Simulation summary

1. orthorhombic intermetallic CaNi₃Zn₂ [Cmmm], (1 3 0) surface, no spin: DFT-r2SCAN surface energy γ 1.5 J/m^2
2. MgMo3S4 [P1], (101) surface: DFT-r2SCAN (remark: may be polar) surface energy γ 0.8 J/m^2
3. α-cristobalite gallium orthophosphate, (1 1 0) surface: DFT-r2SCAN surface energy γ 1.0 J/m^2
4. tetragonal lithium praseodymium antimonide LiPrSb [P4/nmm], (1 1 0) surface: DFT-r2SCAN surface energy γ 0.8 J/m^2
5. tetragonal magnesium mercury tin phosphide MgHgSn₂P₄ [I-4], (1 0 1) surface: r2SCAN+rVV10 (remark: may be polar) surface energy γ 0.9 J/m^2
6. cubic magnesium indium nitride Mg₃InN [Pm-3m], (1 0 0) surface: DFT-r2SCAN surface energy γ 0.8 J/m^2
7. monoclinic potassium hexabromotellurate, (1 0 0) surface: r2SCAN+rVV10 surface energy γ 0.2 J/m^2
8. hexagonal intermetallic DyMgIn [P-62m], (10-10) surface: DFT-r2SCAN surface energy γ 1.2 J/m^2
9. hexagonal Li₅PS [P6₃/mmc], (0001) surface: DFT-r2SCAN surface energy γ 0.4 J/m^2
10. tetragonal terbium manganese germanide TbMn₂Ge₂ [I4/mmm], (0 0 1) surface: DFT-r2SCAN surface energy γ 1.2 J/m^2
11. rhombohedral intermetallic Mn₆Fe₇ [R-3m], (0001) surface: DFT-r2SCAN surface energy γ 2.1 J/m^2
12. tetragonal intermetallic MnFeGa₂ [P4/mmm], (1 0 0) surface: DFT-r2SCAN surface energy γ 1.5 J/m^2
13. CaFe4Al8 [I4/mmm], (111) surface: DFT-r2SCAN surface energy γ 1.6 J/m^2
14. C6H5OF [P21], (10-2) surface: r2SCAN+rVV10 surface energy γ 0.1 J/m^2
15. monoclinic lutetium cobalt silicide Lu₂Co₃Si₅ [C2/c], (0 1 0) surface: DFT-r2SCAN surface energy γ 1.6 J/m^2
16. tetragonal intermetallic DyV₂Ga₄ [I4/mmm], (1 1 0) surface: DFT-r2SCAN surface energy γ 1.5 J/m^2